DFT results

intermetallic Sc8PdCu2 (space group C2/m, no. 12), neutral copper-site vacancy (VCu), relative to the pure elements, supercell of 33 atoms by vdW-DF3-opt2 (remark: doubtful: it includes the strain energy of another functional's geometry) -> formation energy 1.4 eV
YPd2Si (space group P63/mmc), neutral Si vacancy, 32-atom cell, from the pure elements by PET-MAD-S 1.6 (machine-learned potential) -> formation energy 2.5 eV
intermetallic HfPdZn4 (space group P4/mmm, no. 123), neutral zinc-site vacancy (VZn) (13-fold site), relative to the pure elements, supercell of 24 atoms by WC (remark: doubtful: it includes the strain energy of another functional's geometry) -> formation energy 1.7 eV
SrI4 (strontium iodide) (space group P-1, no. 2), neutral iodine-site vacancy (VI) (next to 1 I and 3 Sr), 30-atom simulation cell, I-rich chemical potentials by PBEsol -> formation energy 1.9 eV
LaNbSi3 (lanthanum niobium silicide) (space group P63/mmc, no. 194), neutral niobium-site vacancy (VNb), relative to the pure elements, supercell of 30 atoms by SCAN+rVV10 (remark: doubtful: it includes the strain energy of another functional's geometry) -> formation energy 3.4 eV
Zr2HfS4Se2 (space group P-3m1, no. 164), neutral zirconium antisite on the hafnium site (ZrHf), relative to the pure elements, supercell of 63 atoms by rVV10 -> formation energy 0.0 eV
K2NaInBr4 (potassium sodium indium bromide) (space group P2/m, no. 10), neutral oxygen interstitial (O_i), relative to the pure elements, supercell of 32 atoms by r2SCAN -> formation energy -0.5 eV
Pd12Ag3Ge (palladium silver germanide) (space group P4/mmm, no. 123), neutral germanium antisite on the palladium site (GePd) (site 1 of 5), relative to the pure elements, supercell of 32 atoms by TM (remark: doubtful: it includes the strain energy of another functional's geometry) -> formation energy -1.5 eV
intermetallic Zr6AgIn (space group Pm-3, no. 200), neutral indium-site vacancy (VIn), relative to the pure elements, supercell of 32 atoms by r2SCAN -> formation energy 4.0 eV
Mo4Zr4CN7 (space group Pm, no. 6), neutral zirconium-site vacancy (VZr) (site 2 of 4), relative to the pure elements, supercell of 32 atoms by r2SCAN -> formation energy 2.6 eV
MgBaSiS4 (space group P21/m, no. 11), neutral magnesium-site vacancy (VMg), relative to the pure elements, supercell of 28 atoms by r²SCAN+SOC -> formation energy 4.0 eV
ferric arsenate (space group C2, no. 5), neutral iron-site vacancy (VFe), relative to the pure elements, supercell of 24 atoms by HSE06 (remark: doubtful: it includes the strain energy of another functional's geometry) -> formation energy 9.4 eV
Ti3VC3 (titanium vanadium carbide) (space group Cmcm, no. 63), neutral titanium interstitial (Ti_i), relative to the pure elements, supercell of 28 atoms by PET-OMat-S (machine-learned potential) -> formation energy 2.6 eV
MnSnIn4S8 (manganese tin indium sulfide) (space group R3m, no. 160), neutral tin antisite on the sulfur site (SnS) (next to 3 In and 1 Sn), relative to the pure elements, supercell of 28 atoms by SevenNet-l3i5 (machine-learned potential) (remark: not the ground state) -> formation energy 1.7 eV
CaLaSe2 (calcium lanthanum selenide) (space group P4/mmm, no. 123), neutral calcium antisite on the lanthanum site (CaLa), relative to the pure elements, supercell of 32 atoms by LDA -> formation energy -0.2 eV
W3TaS2Se6 (space group Pmm2, no. 25), neutral selenium-site vacancy (VSe) (site 1 of 3), relative to the pure elements, supercell of 24 atoms by HSE06 (remark: doubtful: it includes the strain energy of another functional's geometry) -> formation energy 3.3 eV